DFT results

tetragonal Ta3RhPt2 (P4/mmm) | DFT-r2SCAN | PDOS(E_F) of tantalum 5d orbitals per eV per atom of Ta: 0.85 | PDOS(E_F) of rhodium 4d orbitals per eV per atom of Rh: 0.30 | PDOS(E_F) of platinum 5d orbitals per eV per atom of Pt: 0.22
tetragonal SrCu2(BO3)2 (I4/mcm) | DFT-r2SCAN | main component V_zz of the EFG tensor at Sr: 0.125 ×10²¹ V/m² | EFG asymmetry parameter η at the Sr site: 0.27 | absolute value of eQV_zz/h at the strontium nucleus: 0.921 MHz | position of the highest-frequency peak in the strontium NQR spectrum: 0.153 MHz | main component V_zz of the EFG tensor at Cu: -5.19 ×10²¹ V/m² | EFG asymmetry parameter η at the Cu site: 0.30